C at the Σ7 (111) twist grain boundary in fcc Cu, solute concentration per unit boundary area: 0.86 nm⁻² | DFT-PBEsol (remark: the same calculation in r2SCAN missed its lab check) | solute segregation energy from its most stable site in bulk Cu to the most favourable segregation site (negative for exothermic segregation) -0.58 eV